Relaxed structures from a DFT study of the etch step (*O)HfF3 + H2O(g) → *OH + HfF3(OH)(g) (H2O breaking the last Hf-O back bond; once the site has reacted with 2 HF; Hf in place of the reacting Si atom; the site also has a dative bond to *OH) on α-cristobalite SiO2(101) with 4.9 single silanols per nm²

They can include metastable forms, forms that only their symmetry keeps from distorting, and reference structures, such as a clean host or a free molecule. Many lattices were held, and may come from another functional. Learned potentials proposed many of the starting structures, and made any amorphous part.

A slab (18 H, 63 O and 31 Si atoms), relaxed in r2SCAN+rVV10 with the first 40 atoms held:
112
Lattice="12.8567 0 0 -2.0524 12.6918 0 0 0 22.5" pbc="T T F"
H 7.08 2.814 6
H 3.353 5.987 6
H -0.375 9.16 6
H 8.755 12.333 6
H 1.73 0.184 6.474
H 10.859 3.357 6.474
H 7.132 6.53 6.474
H 3.405 9.703 6.474
O 5.86 1.102 7.332
O 2.133 4.275 7.332
O 11.262 7.448 7.332
O 7.535 10.621 7.332
Si 6.589 2.542 7.355
Si 2.862 5.715 7.355
Si -0.866 8.888 7.355
Si 8.264 12.061 7.355
Si 2.254 0.295 7.843
O 9.267 0.518 7.774
Si 11.383 3.467 7.843
O 5.539 3.691 7.774
Si 7.656 6.64 7.843
O 1.812 6.864 7.774
Si 3.929 9.813 7.843
O 10.941 10.037 7.774
O 0 2.816 7.898
O 9.129 5.989 7.898
O 5.402 9.162 7.898
O 1.675 12.335 7.898
Si 5.232 0.017 8.345
O 2.383 1.84 8.29
Si 1.505 3.19 8.345
O 11.512 5.013 8.29
Si 10.634 6.363 8.345
O 7.785 8.186 8.29
Si 6.907 9.536 8.345
O 4.058 11.358 8.29
O 7.806 2.577 8.414
O 4.078 5.75 8.414
O 0.351 8.923 8.414
O 9.481 12.096 8.414
Si 9.11 1.723 8.848
O 10.408 2.68 8.863
Si 5.378 4.893 8.852
O 6.679 5.849 8.863
Si 1.648 8.064 8.854
O 2.952 9.026 8.867
Si 10.778 11.237 8.853
O -0.772 12.188 8.864
O 1.512 3.848 9.814
O 10.649 7.014 9.819
O 6.919 10.153 9.833
O 5.301 0.583 9.869
O 8.932 1.145 10.342
O 5.185 4.299 10.339
O 1.444 7.49 10.347
O 10.556 10.666 10.345
H 4.834 11.57 10.843
O 0.022 2.207 11.222
Si 0.808 3.624 11.244
O 9.104 5.417 11.219
Si 4.5 0.481 11.281
Si 9.943 6.804 11.251
O 5.472 8.488 11.285
Si 6.251 9.905 11.281
O 1.686 11.741 11.289
O 3.43 1.698 11.413
O -0.207 4.842 11.549
O 8.956 8.041 11.564
O 5.253 11.155 11.607
Si 9.381 1.431 11.879
Si 5.629 4.505 11.885
Si 1.898 7.713 11.889
Si 11.026 10.897 11.88
O 7.106 3.907 12.147
O 3.363 7.091 12.134
O -0.368 10.262 12.106
O 10.835 0.791 12.166
O 9.523 3.006 12.199
O 2.016 9.286 12.241
O -1.698 12.468 12.225
O 5.73 6.065 12.267
Si 12.391 1.16 12.371
O 1.958 3.661 12.384
Si 8.643 4.35 12.357
O 11.088 6.795 12.395
Si 4.91 7.449 12.41
O 7.383 9.972 12.425
Si 1.169 10.654 12.382
O 5.468 0.588 12.569
H 6.391 0.898 12.582
H 5.986 12.525 12.605
Si 3.264 2.742 12.656
Si -0.437 5.936 12.727
O 8.239 0.765 12.824
O 4.564 3.696 12.795
O 0.827 6.942 12.826
Si 8.72 9.118 12.757
O 9.969 10.142 12.845
O -0.194 1.838 13.827
O 8.879 5.03 13.821
O 5.077 8.081 13.889
O 1.317 11.288 13.875
O 2.899 1.948 14.032
H 0.724 1.78 14.138
O -0.777 5.181 14.129
H 3.381 1.134 14.22
H 9.782 4.967 14.165
H 5.973 8.208 14.226
O 8.412 8.356 14.156
H -0.389 4.311 14.278
H 8.732 7.452 14.263
H 2.186 11.205 14.28

A slab (18 H, 63 O and 31 Si atoms), relaxed in r2SCAN+rVV10 with the first 40 atoms held:
112
Lattice="12.8567 0 0 -2.0524 12.6918 0 0 0 22.5" pbc="T T F"
H 7.08 2.814 6
H 3.353 5.987 6
H -0.375 9.16 6
H 8.755 12.333 6
H 1.73 0.184 6.474
H 10.859 3.357 6.474
H 7.132 6.53 6.474
H 3.405 9.703 6.474
O 5.86 1.102 7.332
O 2.133 4.275 7.332
O 11.262 7.448 7.332
O 7.535 10.621 7.332
Si 6.589 2.542 7.355
Si 2.862 5.715 7.355
Si -0.866 8.888 7.355
Si 8.264 12.061 7.355
Si 2.254 0.294 7.843
O 9.266 0.518 7.774
Si 11.383 3.467 7.843
O 5.539 3.691 7.774
Si 7.656 6.64 7.843
O 1.812 6.864 7.774
Si 3.929 9.813 7.843
O 10.942 10.037 7.774
O 0 2.816 7.898
O 9.129 5.989 7.898
O 5.402 9.162 7.898
O 1.675 12.335 7.898
Si 5.232 0.017 8.345
O 2.383 1.84 8.29
Si 1.505 3.19 8.345
O 11.512 5.013 8.29
Si 10.634 6.363 8.345
O 7.785 8.186 8.29
Si 6.907 9.536 8.345
O 4.058 11.358 8.29
O 7.806 2.577 8.414
O 4.078 5.75 8.414
O 0.351 8.923 8.414
O 9.48 12.096 8.414
Si 9.109 1.721 8.842
Si 10.778 11.238 8.845
O 10.408 2.677 8.867
Si 5.378 4.893 8.853
O 6.682 5.845 8.866
Si 1.649 8.067 8.85
O 2.956 9.017 8.868
O -0.772 12.19 8.867
O 5.285 0.625 9.846
O 1.537 3.847 9.816
O 10.649 7.004 9.826
O 6.92 10.156 9.835
O 8.952 1.129 10.342
O 5.183 4.308 10.346
O 1.417 7.509 10.347
O 10.553 10.653 10.33
O 0.099 2.166 11.219
O 5.585 8.379 11.245
Si 4.577 0.438 11.284
Si 0.869 3.593 11.256
O 9.155 5.411 11.278
Si 9.992 6.799 11.283
Si 6.273 9.851 11.288
O 1.799 11.682 11.333
O 3.451 1.603 11.468
O -0.165 4.783 11.591
O 9.013 8.03 11.626
O 5.106 10.896 11.691
Si 9.494 1.416 11.832
Si -1.757 10.857 11.836
Si 5.669 4.443 11.886
Si 1.94 7.667 11.87
O 3.415 7.03 11.998
O -0.3 10.178 11.986
H 5.407 11.752 12.028
O 7.154 3.829 12.075
O 10.925 0.758 12.166
O 9.608 2.987 12.154
O -1.587 12.426 12.191
O 2.063 9.217 12.33
Si 12.495 1.108 12.36
O 2.023 3.614 12.393
Si 8.676 4.3 12.357
O 5.763 5.985 12.352
O 11.17 6.778 12.391
Si 4.953 7.377 12.353
O 7.452 9.958 12.395
Si 1.216 10.596 12.368
O 5.58 0.608 12.54
H 6.507 0.881 12.477
Si 3.314 2.676 12.68
Si -0.379 5.9 12.748
O 8.35 0.671 12.756
O 4.629 3.611 12.802
O 0.913 6.872 12.836
Si 8.796 9.145 12.789
O 10.063 10.151 12.849
H 8.57 0.519 13.681
O -0.103 1.753 13.832
O 5.148 8.003 13.844
O 1.301 11.302 13.84
O 8.8 4.858 13.871
H 4.782 8.881 13.991
H 0.825 1.741 14.123
O 2.948 1.908 14.075
H 3.409 1.075 14.237
H 9.681 5.094 14.19
O -0.72 5.187 14.17
H -0.345 4.314 14.332
O 8.667 8.494 14.263
H 7.873 7.982 14.445
H 0.961 10.798 14.585

A slab (18 H, 63 O and 31 Si atoms), relaxed in r2SCAN+rVV10 with the first 40 atoms held:
112
Lattice="12.8567 0 0 -2.0524 12.6918 0 0 0 22.5" pbc="T T F"
H 7.08 2.814 6
H 3.353 5.987 6
H -0.375 9.16 6
H 8.755 12.333 6
H 1.73 0.184 6.474
H 10.859 3.357 6.474
H 7.132 6.53 6.474
H 3.405 9.703 6.474
O 5.86 1.102 7.332
O 2.133 4.275 7.332
O 11.262 7.448 7.332
O 7.535 10.621 7.332
Si 6.589 2.542 7.355
Si 2.862 5.715 7.355
Si -0.866 8.888 7.355
Si 8.264 12.061 7.355
Si 2.254 0.295 7.843
O 9.267 0.518 7.774
Si 11.383 3.467 7.843
O 5.539 3.691 7.774
Si 7.656 6.64 7.843
O 1.812 6.864 7.774
Si 3.929 9.813 7.843
O 10.941 10.037 7.774
O 0 2.816 7.898
O 9.129 5.989 7.898
O 5.402 9.162 7.898
O 1.675 12.335 7.898
Si 5.232 0.017 8.345
O 2.383 1.84 8.29
Si 1.505 3.19 8.345
O 11.512 5.013 8.29
Si 10.634 6.363 8.345
O 7.785 8.186 8.29
Si 6.907 9.536 8.345
O 4.058 11.358 8.29
O 7.806 2.577 8.414
O 4.078 5.75 8.414
O 0.351 8.923 8.414
O 9.481 12.096 8.414
Si 9.108 1.72 8.847
Si 5.379 4.892 8.849
Si 10.778 11.24 8.845
O 10.408 2.677 8.863
O 6.68 5.848 8.866
Si 1.647 8.066 8.855
O 2.956 9.022 8.873
O -0.768 12.187 8.867
O 5.301 0.631 9.842
O 1.55 3.813 9.832
O 10.651 6.984 9.834
O 6.902 10.143 9.843
O 8.925 1.124 10.33
O 5.178 4.298 10.336
O 10.541 10.675 10.335
O 1.428 7.514 10.355
O 0.088 2.094 11.184
Si 4.641 0.441 11.304
Si 0.866 3.512 11.258
O 9.223 5.307 11.27
Si 10.018 6.719 11.296
O 5.602 8.362 11.281
Si 6.346 9.802 11.319
O 2.013 11.609 11.358
O 3.438 1.518 11.512
H 4.393 10.938 11.497
O -0.156 4.709 11.603
O 9.013 7.923 11.667
Si -1.716 10.838 11.827
O 5.294 10.941 11.84
Si 9.436 1.33 11.854
Si 5.685 4.422 11.868
Si 1.948 7.636 11.884
O -0.22 10.234 11.856
O 10.895 0.662 12.05
O 7.161 3.798 12.042
O 3.431 7.008 11.995
O 9.58 2.889 12.237
Si 12.431 1.057 12.327
O 5.787 5.96 12.342
O -1.598 12.394 12.271
O 1.999 3.487 12.418
Si 8.687 4.232 12.366
O 11.203 6.716 12.395
Si 4.965 7.34 12.377
O 2.084 9.18 12.372
O 7.542 9.916 12.388
Si 1.269 10.58 12.381
O 5.644 0.707 12.529
H 6.612 0.842 12.524
H 6.077 12.384 12.626
Si 3.342 2.631 12.696
O 8.338 0.627 12.824
O 4.627 3.604 12.779
Si -0.354 5.829 12.761
O 0.936 6.809 12.831
Si 8.868 9.074 12.806
O 10.167 10.036 12.829
O -0.261 1.78 13.784
O 8.761 4.856 13.857
O 5.157 7.939 13.876
O 1.286 11.17 13.888
H 1.109 12.109 14.013
O 3.122 1.867 14.129
H 4.664 8.725 14.125
H 0.577 1.634 14.24
H -0.442 4.168 14.248
O -0.66 5.106 14.181
H 9.631 5.069 14.218
O 8.725 8.468 14.294
H 7.929 7.965 14.493
H 3.893 1.839 14.704

A free molecule (3 F, 1 H, 1 Hf and 1 O atoms), relaxed in r2SCAN+rVV10:
6
pbc="F F F"
Hf 0.24 -0.396 -0.011
F 1.281 -0.557 1.566
F -1.006 -1.825 -0.063
F 1.375 -0.522 -1.527
O -0.657 1.273 -0.025
H -1.233 2.027 0.06
